With r²SCAN, we obtain for the (110) surface of zinc-blende SiGe (space group F-43m) (7.8 Å layer with hydrogen surface passivation) a distance between the film's outermost nuclei other than H of 5.827 Å and a shortest distance between two atoms other than H of 2.383 Å.